Crystal  Space group  System  Theory  Remark  Energy relative to the Cmmm structure [meV/atom]
Ta2O5  I4/mmm  -  r2SCAN meta-GGA  -  162.9
RuFe  Pm3̄m  -  GGA-PBEsol  doubtful: it includes the strain energy of another functional's geometry  -92.95
AgAl  R3̄m  started as CuPt type  LAK  doubtful: it includes the strain energy of another functional's geometry  -44.17
Nb₂O₅  Pbam  -  DFT-LDA  doubtful: it includes the strain energy of another functional's geometry  80.47